Simulation summary

According to LAK on r2SCAN geometries, an O atom (bonded to 1 In, 1 Ga and 1 Zn at 1.83 to 2.11 Å) in a-InGaZnO4 (cooling rate 270 K/ps) (non-defective cell, melt-quench realization 1) (remark: such values missed their lab check; a learned potential made the glass) has a C_Q(¹⁷O) of 4.77 MHz.